| Compound | Case | Functional | Remark | Quadrupole coupling C_Q of ¹⁷O [MHz] | Field-gradient asymmetry η |
|---|---|---|---|---|---|
| reduced-density amorphous InGaZnO4 (ρ = 4.75 g cm⁻³) | O atom (bonded to 2 In and 2 Zn at 1.97 to 2.34 Å), defect-free, melt-quenched sample 3 | r²SCAN | such values missed their lab check; a learned potential made the glass | -2.92 | 0.41 |